Calculated properties

1. isolated Co adatom on a pseudomorphic Rh monolayer on Ir(111): RPBE (remark: not checked against measurements; the added element's arrangement is assumed) adatom migration barrier for hopping in the most favorable direction 0.181 eV